Task: estimate the r2SCAN+rVV10 result for Cs3CuTeS9 [Cmce].
Answer: electron mass (along c) 2.2 m_e, electron mass (along a) 2.4 m_e and electron mass (along b) 6.6 m_e

Q: What does r2SCAN+U+rVV10 give for Na3MnIn3Cl8 [R-3m]?
A: The electron mass (in the ab plane) is 0.58 m_e and the electron mass (along c) is 0.78 m_e.

Q: What does r2SCAN+rVV10 give for Tl3Tb2ErSe6 [C2/m]?
A: The electron mass (along a) is 0.52 m_e, the electron mass (along b) is 0.54 m_e and the electron mass (normal to the ab plane) is 2.8 m_e.

Q: What does r²SCAN give for In2NpCl3F3 [Amm2]?
A: The electron mass (along a) is 50 m_e.

Task: estimate the r²SCAN result for calcium ferrite-type MgAl2O4 [Pnma].
Answer: electron mass (along b) 0.39 m_e, electron mass (along a) 0.40 m_e and electron mass (along c) 0.41 m_e

Task: estimate the r²SCAN result for K2CuPdF6 [I4/mmm].
Answer: electron mass (in the ab plane) 3.1 m_e and electron mass (along c) 1.7 m_e

Task: estimate the r²SCAN result for Sr6ScAl(BO3)6 [R-3].
Answer: electron mass (in the ab plane) 32 m_e

Q: What does r2SCAN+rVV10 give for La7ReCl12 [R-3]?
A: The electron mass (in the ab plane) is 4.4 m_e and the electron mass (along c) is 1.5 m_e.